Simulation summary

compound  symmetry  system  method  computed VBM–CBM gap [eV]  expt.
C  Fd-3m  -1% biaxial strain in the (001) plane  RPBE  4.03  unstrained C (diamond, Fd-3m): band gap = 5.45 eV
ScAlN2  R-3m  -  PBE  0.55  -